Calculated properties

- breakup of surface-bound O$_2$ into 2 adsorbed O on RuAl(100) terminated by Al: rev-vdW-DF2 (remark: it probably has a faster way to split; the saddle is mainly another motion than the bond's breaking) d(O–O) at the saddle point for the bond being cleaved 1.50 Å, magnitude of the imaginary vibrational wavenumber at the saddle point, slab kept rigid 30 cm^-1, q$_{Bader}$(ads) at the TS -1.66 e, ΔE$_{ZPE}$‡ for the forward reaction -0.01 eV
- elementary step O$_2$* → 2O* on Ir(111) with an O precoverage of 9.7 × 10¹⁴ atoms/cm², lateral cell area: 1.03 nm²: rev-vdW-DF2 (remark: the barrier may be too high, as the path starts above the reactants' lowest state; the layer rearranges into a higher form than its reference, and a lower one may exist; the search may have missed a lower arrangement of the layer) d(O–O) at the saddle point for the bond being cleaved 1.70 Å, magnitude of the imaginary vibrational wavenumber at the saddle point, slab kept rigid 396 cm^-1, q$_{Bader}$(ads) at the TS -0.87 e, ΔE$_{ZPE}$‡ for the forward reaction -0.03 eV